Crystal; Space group; Theory; Result
Ba₂₇O₂₆Te; Fm3̄m; PBE0; magnetization M 0.0 μB/atom
GdTiNbO6; Pnc2; DFT-r2SCAN; incompressibility 163 GPa
ordered Ge₀.₅Si₀.₅; R3̄m; DFT-r2SCAN; formation energy 0.0 eV atom⁻¹
ordered Ti₂Sn₀.₂₅Ge₁.₇₅SbTe; Cmm2; DFT-r2SCAN; volume 19 Å³ per atom